Computed values

* FeB2 [Pnma], (110) surface, ending in B over FeB, from the bulk band edges: HSE06 EA 3.92 eV